[r2SCAN] Tm₅As₂S₄ (space group P2/m, #10), wavelength: 1064, thickness: 10: reflectance contrast between polarisations at 1064 nm = 36 points